Simulation summary

[r²SCAN] ErScZr2Ru4 (101) surface (space group P4/mmm): surface energy = 2.33 J/m²
[r²SCAN] AuCd-type MoIr: spin polarisation of the current, negative for the minority spin = 0.00 %, lowest plasma frequency of any direction = 6.55 eV, highest plasma frequency of any direction = 7.30 eV, resistivity times mean free path = 6.9 10⁻¹⁶ Ω m², resistivity times mean free path, along the best axis = 6.0 10⁻¹⁶ Ω m², resistivity times mean free path, along the worst axis = 8.3 10⁻¹⁶ Ω m²
[r²SCAN] YMg7Zr2 (space group P-6m2) (remark: the magnetic order is undecided): largest atomic moment = 0.27 μB, magnetisation = 0.04 T, size of the spin polarisation at Fermi level = 26 %, lead of parallel spins over the best other order = 0.0 meV per magnetic atom
[r²SCAN] Gd3PtP3 (space group P63/mmc) (remark: the magnetic order is undecided): magnetic moment = 3.04 μB per atom
[r²SCAN] eakerite (Ca2Al2SnSi6O18(OH)2·2H2O): free path beyond which half of the heat is carried at 300 K by the Boltzmann equation in r2SCAN = 27.3 nm, share of the heat-carrying phonons' scattering that is by four-phonon collisions at 300 K by the Boltzmann equation in r2SCAN = 15.0 %
[r²SCAN] Hf4Zr6Co9AuSn2Bi8 (space group P-4): volume = 19.9 Å³ per atom
[r²SCAN+D4] WO2 (space group P63/mmc): magnetic moment = 0.00 μB per atom
[r²SCAN] In8Pb2Sn (space group R-3m): calculated band gap = 0.00 eV